Crystal & Functional & Interfacial work of separation [J m⁻²] & Minimum interfacial distance [angstrom] & Interface dipole (ID) [eV] \\
\hline
P41212 TeO2(100)/C2/c Lu2SiO5(11-1) interface & r2SCAN+rVV10 & 1.02 & 2.17 & 0.19 \\